DFT results

compound & case & theory & remark & result \\
\hline
HNMe2 adsorbed on hydroxylated α-Al2O3(0001), with 15.3 bridging OH per nm² & coverage 0.73 per nm², intact & ωB97M-V//r²SCAN+rVV10 & not checked against measurements & adsorption energy (negative if bound) -0.62 eV \\
NbCl$_5$ adsorption on OH- and H-covered Si(100)-2×1, one OH and one H per dimer, all OH on the same side of the row & coverage 0.85 per nm², intact & rev-vdW-DF2//r²SCAN+rVV10 & not checked against measurements & adsorption energy (negative if bound) -1.28 eV \\
N2H4 adsorbed on Ru(0001) precovered with 1.9 (EtCp) per nm² & 1.59 nm² cell & r²SCAN+rVV10//rev-vdW-DF2 & the same calculation in rev-vdW-DF2 missed its lab check on clean surfaces & adsorption energy E$_{ads}$ (negative = bound) -1.27 eV \\
HCOOH adsorbed on hydroxylated monoclinic HfO2(-111), with 2.3 terminal OH, 2.3 bridging OH and 2.3 H2O per nm² & coverage 0.76 per nm², intact & r²SCAN+rVV10 & not checked against measurements; at best metastable, as a reacted form is lower in r2SCAN+rVV10 & adsorption energy (negative if bound) -1.32 eV \\
Ni(PF$_3$)$_4$ on the (101) face of low-cristobalite SiO$_2$ bearing 4.9 single silanol groups per nm² & coverage 0.61 per nm², intact & ωB97M-V//r²SCAN+rVV10 & the same calculation in r2SCAN+rVV10 missed its lab check & adsorption energy (negative if bound) -0.76 eV \\
Ti(OiPr)4 adsorbed on a free sheet of graphene & coverage 0.68 per nm², intact & rev-vdW-DF2//r²SCAN+rVV10 & not checked against measurements & adsorption energy (negative if bound) -0.87 eV \\
BBr$_3$/Mo(110) adsorption system & - & RPBE//rev-vdW-DF2 & the same calculation in rev-vdW-DF2 missed its lab check; some starts fell apart, so it may be short-lived & adsorption energy E$_{ads}$ (negative = bound) 0.04 eV; formation energy relative to HBr(g), BH$_3$(g) and H$_2$(g) -1.81 eV \\
adsorbed AlH$_2$(CH$_2$CHCH$_2$) on Al/Rh-terminated RhAl(110) & - & r²SCAN+rVV10//rev-vdW-DF2 & the same calculation in rev-vdW-DF2 missed its lab check & adsorption energy E$_{ads}$ (negative = bound) -3.65 eV; E$_{form}$ (ref. Al(s), CH$_4$(g), H$_2$(g)) 0.85 eV \\